Calculated properties

Compound & Space group & Functional & Computed E_g [eV] \\
\hline
GaAl3Te6 & P1 & r²SCAN & 1.43 \\